* Si-terminated C54-TiSi2(111) with one Ti atom 1.0 Å below the surface replaced by Ag, indexed with a < b < c: r²SCAN+rVV10 on rescaled rev-vdW-DF2 geometries (remark: the same calculation in rev-vdW-DF2 missed its lab check on pure metals; the clean surface is partly reconstructed) substitution energy (Ag taken from solid Ag, Ti returned to solid Ti) 2.52 eV, segregation energy (from the like site 4.7 Å deep, negative if this site is favored) -1.22 eV
* SiC (P63mc), Si vacancy at the threading edge (a-type) dislocation, 4H polytype, Burgers vector 1/3⟨11-20⟩, line along [0001], glide plane (1-100), lowest core structure found, one defect per 10.1 Å of line: r²SCAN (remark: this method missed its lab check in Si; may not be converged with the cell's size; a better reconstructed core would probably bind less; a neighbour fills the vacancy at the core or in the bulk) binding energy to the dislocation (positive if they attract, Fermi level at mid-gap, charge 0 at the core and +1 in the bulk) 6.08 eV, binding energy to the dislocation (positive if they attract, charge +1) 5.61 eV, binding energy to the dislocation (positive if they attract, charge 0) 6.54 eV
* zincite (zinc(II) oxide), substitutional Cu on the Zn site, charge 0, spin 1/2, about Cs symmetry, nucleus: Zn with 4 O at 1.96 to 1.99 Å, 3.17 Å from the atom with the most spin: HSE06 (remark: its structure isn't quite that of the measured centre) quadrupole coupling eQVzz/h of ⁶⁷Zn -3.83 MHz, field-gradient asymmetry η 0.51, net spin on the atom (in its Voronoi cell) 0.002 electrons, net d spin on the atom (in its PAW sphere) 0.001 electrons
* amorphous SiO2 film surface with an areal OH density of 4.1/nm², reaction [CH3O3S]* + HfCl4 → Cl* + [CH3O3S]HfCl3 at a full inhibitor layer of methanesulfonic acid (bound by MeSO3H + OH* → CH3SO3* + H2O; 3.4 per nm²), less one molecule per cell,, 1.45 nm² periodic slab, gas held at 10 Pa: transition-state theory on HSE06-D3(BJ)//r²SCAN+rVV10 (remark: not checked against measurements; an unconfirmed saddle; one patch of a glass that a learned potential made; the separated products may be too high; the slab has a lower form; with estimated vibrations) log10 of the net rate per site in s⁻¹, ignoring competing reactions (150 °C) -1.8, log10 of the net rate per site in s⁻¹, ignoring competing reactions (250 °C) -0.7, log10 of the net rate per site in s⁻¹, ignoring competing reactions (350 °C) -0.8
* non-polar orthorhombic (Pbcn) HfO2 with La on 12.5% of the cation sites and compensating vacancies on 3.12% of the O sites, stress-free, one quasi-random Hf28La4O62 cell: r²SCAN+rVV10 effective coordination number of La 6.7, mean bond length of La 2.403 Å, effective coordination number of Hf 6.0, mean bond length of Hf 2.102 Å, effective coordination number of O 3.0, mean bond length of O 2.118 Å
* a-InGaZnO4 at a low density of 5.53 g/cm³, O atom (bonded to 3 In and 1 Zn; 3.12 Å from the defect) at interstitial H (charge -1; as a hydroxyl; nearest metals In at 2.5 Å, Ga at 2.6 Å, In at 2.8 Å, In at 2.8 Å and Zn at 2.9 Å): r²SCAN (remark: not checked against measurements; a learned potential made the glass; it may ionize in a larger cell; metals trap two of the electrons, and in HSE06 such forms are almost never as stable as charge +1; without the cell's charged background, about 0.2 eV higher per unit of positive charge; with the core hole its sign may differ) initial-state O 1s binding-energy shift (relative to its element's mean in the defect-free film) 0.05 eV, initial-state O 1s binding-energy shift (relative to the same atom without the defect) 0.05 eV
* Ru (ruthenium metal) (P63/mmc, No. 194), B in an interstitial position, most stable position, B coordination: 6 Ru: r²SCAN shortest B-Ru distance 2.02 Å, distance of B from the nearest ideal Ru site 1.89 Å
* gas-phase dissociative electron attachment e⁻ + InCl2(OEt) → InCl2 + OEt⁻: PBE0-D3(BJ)//ωB97X-D3(BJ) (remark: not checked against measurements) thermochemical threshold energy at 0 K 1.21 eV
* one Ta atom on a free-standing pristine MoS2 monolayer with the trigonal prismatic 1H structure, most stable binding configuration: r²SCAN+rVV10 (remark: a lower state that displaces an atom of the sheet isn't counted) distance from the sheet's mid-plane 1.72 Å, Bader charge of Ta 1.38 e, Hirshfeld moment of Ta 0.23 μB, net spin moment 1 μB, shortest Ta-S distance 2.31 Å, shortest Ta-Mo distance 2.40 Å
* O interstitial at the Σ27 boundary joining (1 -4 1) and (-11 -4 5) planes of two bcc Mo grains, asymmetric, misorientation 35.4°, rank 18 among 87 sites, lowest MLIP energy first, solute density 0.79 nm⁻²: RPBE (remark: not checked against measurements; the solute changed the boundary's structure) segregation energy from its most stable site in bulk Mo (negative if bound) -2.14 eV
* amorphous In-Ga-Zn-O (In:Ga:Zn = 4:1:1), In atom (bonded to 6 O; 4.00 Å from the defect) at an O vacancy (charge 0; the missing O was bonded to 3 In and 1 Zn; nearest metals In at 1.7 Å, In at 2.1 Å, Zn at 2.3 Å, In at 2.4 Å and Zn at 3.3 Å): r²SCAN (remark: such values missed their lab check, which had only other elements; a learned potential made the glass; it may ionize in a larger cell) quadrupole coupling C_Q of ¹¹⁵In 207 MHz, field-gradient asymmetry η 0.80
* Si(110) with 100% of its topmost atoms present as Si–H (one H each), band of the symmetric C-H stretch of CH3 bonded to Si (3 modes per cell) at the reacting site after the step Si-H* + SiMe3(NMe2) → Si-SiMe3* + HNMe2, in-plane cell area of 1.3 nm²: r²SCAN+rVV10 (remark: the product may have lower forms) mean length of the stretching bonds 1.094 Å, Cartesian force constant between the bond's two atoms (along the bond) 30.0 eV/Å²